Computed values

Compound	Space group	Method	Result
Mg4RhIrGe2	P-6m2	DFT-r2SCAN	avg. Bader charge (Mg) 1.54 e; avg. Bader charge (Rh) -2.47 e; avg. Bader charge (Ir) -2.89 e; avg. Bader charge (Ge) -0.41 e
Pd4Cu3As2	P-3m1	DFT-r2SCAN	avg. Bader charge (Pd) -0.20 e; avg. Bader charge (Cu) 0.22 e; avg. Bader charge (As) 0.06 e
Ca2PdN	Cmcm	DFT-r2SCAN	avg. Bader charge (Ca) 1.39 e; avg. Bader charge (Pd) -0.82 e; avg. Bader charge (N) -1.95 e
Y4FeAl	C2/m	DFT-r2SCAN	avg. Bader charge (Y) 1.12 e; avg. Bader charge (Fe) -2.02 e; avg. Bader charge (Al) -2.44 e